Computed values

free-standing (100) slab of antipolar orthorhombic (Pbca) HfO2 with 6 cation layers, indexed on a 10.0 × 5.2 × 5.0 Å cell, in-plane lattice relaxed, with areas as cut, bare / r²SCAN+rVV10 (remark: the same calculation in HSE06 missed its lab check; the k-mesh can miss a band edge) / IE from the bulk valence band edge (two-face mean) 8.07 eV
the reaction CH3Cl* → CH3* + Cl* on Rh(211) / harmonic transition-state theory on optB88-vdW//rev-vdW-DF2 (remark: the same calculation in rev-vdW-DF2 missed its lab check on barriers) / base-10 logarithm of the forward reaction rate constant in s⁻¹ at 200 °C 8.1 / base-10 logarithm of the forward reaction rate constant in s⁻¹ at 300 °C 8.9 / base-10 logarithm of the forward reaction rate constant in s⁻¹ at 400 °C 9.5 / 300 °C reverse rate constant per site at unit coverages, log10(k/s⁻¹) -4.5 / base-10 logarithm of the reactive sticking coefficient at 300 °C 0.0
ScPtGa intermetallic (Pnma), r2SCAN structure, axes b < a < c / hybrid DFT (HSE06) / Sharvin conductance per unit area through the (001) plane 0.387 ×10¹⁵ S/m² / Sharvin conductance per unit area through the (100) plane 0.628 ×10¹⁵ S/m² / Sharvin conductance per unit area through the (010) plane 0.506 ×10¹⁵ S/m² / Sharvin conductance per unit area through the (110) plane 0.593 ×10¹⁵ S/m² / Sharvin conductance per unit area through the (101) plane 0.585 ×10¹⁵ S/m² / Sharvin conductance per unit area through the (011) plane 0.485 ×10¹⁵ S/m²
gaseous SiMe2(OtBu), name: (tert-butoxo)dimethylsilicon / ωB97M-V without VV10//ωB97X-D3(BJ) (remark: not checked against measurements) / isotropic static electronic polarizability 16.7 Å^3
the gas-phase dissociation S2Cl2⁻ → SCl⁻ + SCl, parent molecule: disulfur dichloride / ωB97M-V//ωB97X-D3(BJ) (remark: not checked against measurements) / ΔE of dissociation at 0 K 2.13 eV
fluorine interstitial defect in a-In-Ga-O, In/Ga = 1/1, at a site where it rests at charge -1 as a fluoride ion, with F bonded to Ga at 1.82 Å, In at 2.42 Å, Fermi level at the conduction band minimum, against ½F2 / hybrid DFT (HSE06) (remark: a learned potential made the glass; not checked against measurements; one site in one model; includes a lasting rearrangement of the glass) / E_f (q = -1) -3.03 eV
cleavage of hydrogen from surface-bound SiH2F2, with SiHF2 and H both staying adsorbed, on tetragonal MoSi2(112) terminated by silicon / rev-vdW-DF2 (remark: this method missed its lab check; the barrier may be too low, as DFT didn't follow the whole path) / forward barrier Ea,fwd, referenced to the adsorbed reactant 0.40 eV / Ea,app (from the gas-phase reactant) 0.16 eV
zinc blende boron arsenide, substitutional P impurity at the As site, neutral, 1e20 defects/cm³ / HSE06 (partly with r²SCAN force constants) + T-matrix and Boltzmann transport (remark: the same calculation in r2SCAN missed its lab check) / lattice thermal conductivity κL at 300 K for a boundary mean free path of 20 nm 21.0 W/m-K / lattice thermal conductivity κL at 300 K for a boundary mean free path of 100 nm 65.4 W/m-K / lattice thermal conductivity κL at 300 K for a boundary mean free path of 1000 nm 167 W/m-K
SiH2(NEt2)2 adsorbed on β-Si3N4(0001) with 6.0 NH2 and 6.0 NH per nm², coverage 0.67 per nm², intact / r²SCAN+rVV10 / net QTAIM charge of the adsorbate -0.01 e / vacuum level shift upon adsorption 0.03 eV
amorphous oxide with a metal composition of In:Ga:Zn = 2:1:2, O atom (neighbours Zn at 2.00 Å (which has 4 O), In at 2.05 Å (6 O), In at 2.09 Å (5 O)), defect-free, quenched sample 3, 1 eV broadening, energy scale calibrated to ZnO's measured peak / LAK with a full core hole on r²SCAN geometries (remark: not checked against measurements; a learned potential made the glass) / O K-edge absorption cross section at the 1st of 4 peaks 0.64 Mb / cross section at the 2nd of 4 maxima in the O K-edge NEXAFS 0.72 Mb / absolute height of the 3rd of 4 oxygen K-edge absorption peaks 0.75 Mb / oxygen K-edge X-ray absorption cross section at peak 4 of 4 0.40 Mb
bcc-Mo(001)/O/bcc-Mo(001) with an interfacial O areal density of 28.5 nm⁻², listed from the bottom up, close-packed rows parallel / r²SCAN + Landauer transport (remark: this method missed its lab check on sharp joins of pure metals; an idealized interface; a lower structure may exist) / spin-resolved specific resistance (spin up) 22.4 fΩ m² / spin-down specific resistance 20.2 fΩ m²
amorphous oxide with a metal composition of In:Ga:Zn = 1:1:4, Ga atom (bonded to 4 O at 1.85 to 1.90 Å), defect-free, quenched sample 2 / DFT (r2SCAN) (remark: such values missed their lab check; a learned potential made the glass) / NQCC C_Q for Ga-71 20.7 MHz / electric field gradient asymmetry parameter 0.57
4H-silicon carbide, defect pair of a substitutional As impurity at the Si site and a C vacancy, 4H polytype, charge +2, spin 1/2, on the hexagonal site of C and the hexagonal site of Si, about C3v symmetry, nucleus: Si with 4 C at 1.87 to 1.90 Å, 3.15 Å from the atom with the most spin, mean of 3 alike / PBEsol on HSE06 geometries (remark: the isotropic part lacks core polarization) / isotropic HFCC of ²⁹Si -10.4 MHz / anisotropic part b of the silicon-29 hyperfine interaction (where A∥ = a + 2b) -1.97 MHz
a-InGaO (In:Ga = 1:2), O atom (bonded to 1 In and 2 Ga at 1.82 to 2.08 Å), defect-free, quenched sample 2 / DFT (r2SCAN) (remark: such values missed their lab check; a learned potential made the glass) / oxygen-17 quadrupolar coupling C_Q 4.86 MHz / electric field gradient asymmetry parameter 0.38
amorphous In-Ga oxide (In:Ga = 1:5), O atom (bonded to 3 Ga at 1.83 to 1.93 Å), defect-free, quenched sample 2 / r²SCAN with semicore states (remark: such values missed their lab check; a learned potential made the glass) / oxygen-17 quadrupolar coupling C_Q 5.14 MHz
the gas-phase dissociative electron attachment e⁻ + MoBr2(CO) → MoBr(CO) + Br⁻ / r²SCAN-D4//ωB97X-D3(BJ) (remark: not checked against measurements) / thermochemical threshold at 0 K -0.27 eV
a-InZnO (In:Zn = 1:5), O atom (bonded to 4 Zn; to 5 Zn without the defect; 3.43 Å from the defect) at interstitial H (charge +1; as a hydroxyl; nearest metals Zn at 2.4 Å, Zn at 2.4 Å, Zn at 2.6 Å, Zn at 2.7 Å and Zn at 2.7 Å) / DFT (r2SCAN) (remark: such values missed their lab check; a learned potential made the glass) / oxygen-17 quadrupolar coupling C_Q 1.81 MHz / electric field gradient asymmetry parameter 0.65
a-Si2N2O surface with 1.7 NH2 nm⁻², 3.4 OH nm⁻² and 3.4 NH nm⁻², reaction O-H* + BCl3 → O-BCl2* + HCl, 1.18 nm² cell, gas at 10 Pa / transition-state theory on optB88-vdW//r²SCAN+rVV10 (remark: r2SCAN+rVV10 missed its lab check on sticking probabilities; a lower path may exist; a proton moves first, over the path's highest saddle; its edge-sharing tetrahedra may be unusually reactive; one patch of a glass that a learned potential made; the adsorbed by-product has given its proton to another atom; the slab has a lower form) / log10 of the backward rate constant (s⁻¹) at 250 °C 10.1
InGaZnO4 in the amorphous state, H atom (of a hydroxyl; nearest O at 1.007 and 1.57 Å; its O has Zn at 1.99 Å (which has 4 O), Zn at 2.04 Å (6 O), In at 2.15 Å (6 O)) at interstitial H (charge +1; as a hydroxyl; nearest metals Zn at 2.3 Å, Zn at 2.3 Å, Zn at 2.6 Å, Zn at 2.6 Å and In at 2.8 Å) / LAK on r²SCAN geometries (remark: such values missed their lab check, which had only other elements; a learned potential made the glass) / nuclear quadrupole coupling constant C_Q of ²H 0.173 MHz / electric field gradient asymmetry parameter 0.03
TiO2 in the amorphous state, reaction Ti-O + HF → Ti-F + H-O of one molecule with one Ti-O bond, at one 2.17 Å bond picked as typical, with the attacked Ti bonded to 6 O, and the leaving O to 3 Ti at angles of 102° and 112° to the bond / PBE0-D3(BJ) on r²SCAN+rVV10 geometries (remark: the same calculation in r2SCAN+rVV10 missed its lab check on reaction energies; a learned potential made the glass; other bonds change too; the search is unsure in glasses with a metal; the molecule splits at another bond first; the attacked bond doesn't fully break) / E(product) − E(empty glass) − E(free molecule) 0.07 eV
one Mg atom on free-standing monolayer 1H-TaS2 with O in place of one S of the upper face / RPBE on rev-vdW-DF2 geometries (remark: not checked against measurements) / penetration barrier from above, relative to the landing site 3.40 eV / permeation barrier through the sheet from the lower side, relative to the adsorption site where the atom lands 3.17 eV
CuAl2-type Zr2Rh, r2SCAN structure / PBEsol + Boltzmann transport with a constant mean free path (remark: not checked against measurements; the lattice has imaginary phonons at 295 K in one or more functionals) / transverse orbital magnetoresistance Δρ/ρ at Bλ = 100 T nm (averaged over three axes) 2.4 % / transverse orbital magnetoresistance Δρ/ρ at Bλ = 1000 T nm (averaged over three axes) 61 % / ordinary (orbital) longitudinal magnetoresistance averaged over three axes at a field–mean-free-path product of 100 T nm 1.2 % / ordinary (orbital) longitudinal magnetoresistance averaged over three axes at a field–mean-free-path product of 1000 T nm 24 %
3C-SiC (F-43m) with Bi on 3.12% of the Si sites (1.5×10²¹ cm⁻³), periodic array of neutral dopants, at the undoped r2SCAN lattice, no spin-orbit coupling / TASK on r²SCAN geometries (remark: not checked against measurements) / VBM shift upon doping, with host-core alignment -0.058 eV / Bloch spectral weight of the VB edge 96 % / percentage contribution of bismuth to the valence band maximum (VBM) 1.7 % / CBM shift upon doping, with host-core alignment -0.062 eV / Bloch character retained by the conduction band edge 97 % / percentage contribution of bismuth to the conduction band minimum (CBM) 5.3 %
gas-phase dissociative ionization e⁻ + TiF4(thf) → TiF4⁺ + THF + 2 e⁻, thf: tetrahydrofuran / ωB97M-V//ωB97X-D3(BJ) (remark: not checked against measurements) / thermochemical threshold at 0 K 15.12 eV